First-principles data

* α-Nb2C (space group Pnma): DFT-r2SCAN adhesion energy per unit area on GaN(10−10) from r2SCAN DFT 3.33 J/m^2
* rocksalt HfN: DFT-r2SCAN adhesion energy per unit area on GaN(10−10) from r2SCAN DFT 1.99 J/m^2, interfacial energy γ with the (10−10) surface of GaN calculated using the r2SCAN functional 1.51 J/m^2, r2SCAN adhesion-to-cohesion ratio on the (10−10) surface of GaN 0.61
* delta-TaN (space group Fm-3m): DFT-r2SCAN adhesion energy per unit area on GaN(10−10) from r2SCAN DFT 3.53 J/m^2
* orthorhombic Ti2C (space group Pnma): DFT-r2SCAN adhesion energy per unit area on GaN(10−10) from r2SCAN DFT 2.30 J/m^2, interfacial energy γ with the (10−10) surface of GaN calculated using the r2SCAN functional 1.76 J/m^2, r2SCAN adhesion-to-cohesion ratio on the (10−10) surface of GaN 0.52